PBEsol ΔSCF on r2SCAN+rVV10 geometries run on α-cristobalite SiO2(101) slab with single (Q3) silanols at a coverage of 4.9 nm⁻², C atom (in C6H17N3Zr; bonded to 2 H, N and Zr) of the adsorbed product of the step O-Zr(NMe2)3* + O → O-Zr(NMe2)2(NMeCH2)* + OH (earlier: Zr(NMe2)4 binds at O-H and loses NMe2 as HNMe2), surface coverage 0.61 nm⁻² (remark: not checked against measurements; the product may have lower forms; less sure, as electrons probably drifted into a level that the hole pulls down) finished: C 1s core-level binding-energy shift relative to C bonded to 3 H and N in gaseous Zr(NMe2)4, averaged over 8 such atoms = -1.16 eV
HSE06 ΔSCF on r2SCAN+rVV10 geometries run on amorphous HfO2 with 6.7 F atoms/nm², C atom (bonded to 3 H and In, and to Hf of the surface) of intact adsorbed InMe3, surface coverage 0.84 nm⁻² (remark: not checked against measurements; one small patch, and a learned potential made the glass; the surface is metastable, as it has a lower form) finished: C 1s core-level shift relative to C bonded to 3 H and In in gas-phase InMe3 = -0.08 eV